Calculated properties

Formula, Space group, Case, Functional, Remark, Result
Ag1 Sn2, "Fm-3m, No. 225", "neutral V_Sn defect, supercell size: 24 atoms", DFT-PBE, -, average DOS within approximately ±0.4 eV of the Fermi level 0.457 states/eV per atom
Ge2 Ni4 Pt1 Si1 Ti4, "Pm, No. 6", -, SevenNet-l3i5 (machine-learned potential), -, formation energy per atom -0.7 eV/atom
Au1 In1, "P4/mmm, No. 123", -, DFT-PBEsol, -, volume 20 Å³ per atom
tetradymite-type Sb2SeTe2, -, "sheet, 1 layer thick", revPBE+D3, -, VBM depth below vacuum 4.9 eV
Ca1 H1 Li1 O4 Si1, "P2_1, No. 4", -, DFT-PBE, -, formation energy per atom -2.6 eV/atom
Cs1 Ga2 Rb1 S4, "C2, No. 5", -, PBE+D3, -, mixing energy relative to CsGaS2 and RbGaS2 in the C2/c structure 3.942 meV atom⁻¹
Al2 C1 O1 (11-20) surface, "R3m, No. 160", 9.7 Å thick, DFT-PBE, doubtful: it includes the strain energy of another functional's geometry, surface energy per unit area 1.3 J/m2
WMo3Te8, Pm, -, SCAN, doubtful: it includes the strain energy of another functional's geometry, formation energy per atom -0.2 eV/atom